ordered GaSe₀.₂₅S₀.₇₅ (space group Cm), atomically thin sheet, 2 ML; r2SCAN+rVV10; orientationally averaged effective hole mass (harmonic average): 3.833 m0
Al₃P₂As (space group Pmn2₁); RPBE; orientationally averaged effective hole mass (harmonic average): 0.409 m0